Calculated properties

| formula | space group | method | remark | result |
|---|---|---|---|---|
| Hf<sub>3</sub>Zr<sub>2</sub>Ge<sub>3</sub> (10-10) surface | P6<sub>3</sub>/mcm | DFT-r2SCAN | - | WF 4.2 eV |
| Sr<sub>7</sub>Al<sub>12</sub>MoO<sub>24</sub>Se<sub>2</sub> | Cm | DFT-r2SCAN | the magnetic order is undecided | highest magnetic moment on any atom 2.20 Bohr magnetons; saturation magnetisation μ_0M_s 0.06 T; energetic preference for ferromagnetism over the lowest-lying alternative ordering 0.0 meV per magnetic atom |
| Zr10Al3Sb3 | Fmm2 | DFT-r2SCAN | - | weighted surface energy γ̄ (Wulff shape) 1.65 J/m^2; area fraction of the dominant facet family in the Wulff shape 28 %; particle flatness (Wulff model) 1.04; elongation of the equilibrium crystal habit 1.02; equilibrium crystal shape (ECS) sphericity Ψ 0.97; nanoparticle formation energy (size 5 nm) -0.402 eV/atom |
| In<sub>8</sub>TcAs<sub>7</sub>S<sub>32</sub> | I-4 | DFT-r2SCAN | - | mass density 3.36 g/cm³; energy above the convex hull of competing phases 107 meV/atom; cohesive energy (E<sub>coh</sub>) 3.24 eV/atom |